SnHfSiO6 (P2); MACE-MPA-0 (machine-learned potential); lowest ω_opt(Γ) (< 0 if imaginary) -61.73 cm^-1
MgGeO3 (Cm); SevenNet-0 (machine-learned potential); lowest ω_opt(Γ) (< 0 if imaginary) 90.13 cm^-1
WS3 (Pm-3m), +3% (001) biaxial strain; SevenNet-0 (machine-learned potential); lowest ω_opt(Γ) (< 0 if imaginary) -235.0 cm^-1
ordered Sn0.4Si0.1Ge0.5 (Imm2); MACE-MPA-0 (machine-learned potential); lowest ω_opt(Γ) (< 0 if imaginary) 33.45 cm^-1
Ru2Cu (Fm-3m), on the lattice of Al2Cu; PET-OMat-S (machine-learned potential); lowest ω_opt(Γ) (< 0 if imaginary) 66.08 cm^-1
B2NP (P-6m2); DFT-LDA; lowest ω_opt(Γ) (< 0 if imaginary) -323.6 cm^-1
GeGaSbS4 (I-4m2); PET-OMAD-S (machine-learned potential); lowest ω_opt(Γ) (< 0 if imaginary) -91.49 cm^-1
CoRuAl2 (P4/mmm), uniaxially strained by -3% along [001]; MACE-MPA-0 (machine-learned potential); lowest ω_opt(Γ) (< 0 if imaginary) 169.5 cm^-1
BiGa2N3 (P3m1); PET-OMat-S (machine-learned potential); lowest ω_opt(Γ) (< 0 if imaginary) 48.82 cm^-1
Hf3SnO8 (P-43m); DFT (PBEsol); lowest ω_opt(Γ) (< 0 if imaginary) 115.2 cm^-1; mean electronic dielectric constant ε∞ 5.140; n_avg (long-wavelength limit, mean over directions) 2.267; birefringence Δn (ne − no) 0.000
CaCdSn2 (P4/mmm), +2.4% biaxial strain in the (001) plane; DFT (PBE); lowest ω_opt(Γ) (< 0 if imaginary) 37.30 cm^-1
Th3Si2 (P4/mbm), -2% (100) biaxial strain; DFT (PBEsol); lowest ω_opt(Γ) (< 0 if imaginary) 65.37 cm^-1
ZrWMo2N4 (P2/m); PET-MAD-S 1.6 (machine-learned potential); lowest ω_opt(Γ) (< 0 if imaginary) -245.6 cm^-1
B2 RuAl, +1% (111) biaxial strain; rev-vdW-DF2; lowest ω_opt(Γ) (< 0 if imaginary) 290.2 cm^-1
NaAgFBr (R3m); DFT (PBEsol); lowest ω_opt(Γ) (< 0 if imaginary) 44.23 cm^-1
LiPbI3 (Pm-3m); DFT (PBE); lowest ω_opt(Γ) (< 0 if imaginary) -145.1 cm^-1; birefringence Δn (ne − no) 0.000